Calculated properties

tetragonal Ti4NbCo (space group P4/mmm, #123), [001], [100] shear strain component = +4.5% / DFT-PBEsol (remark: without LO-TO splitting) / highest zone-center phonon frequency: 302 cm-1
BaCu2P4 (space group I4/mmm) / DFT-r2SCAN / formation energy: -0.54 eV/atom
calcium ferrite-type CaAl2O4 (space group Pnma) / DFT-r2SCAN (remark: without LO-TO splitting) / highest zone-center phonon frequency: 795 cm-1
Mg5Se4Te (space group R3m) / DFT-r2SCAN / volume: 27.7 Å³/atom